orthorhombic SrCdO₂ (Cmmm, orthorhombic) by HSE06 -> calculated smallest direct gap 2.68 eV, ρ 6.43 g/cm3, ΔE vs. competing phases 25 meV per atom
monoclinic Ca₂GaTaO₆ (P2₁/c, monoclinic) by PBE -> ρ 6.00 g/cm3, ΔE vs. competing phases 7 meV per atom, cohesive energy Ec 6.09 eV per atom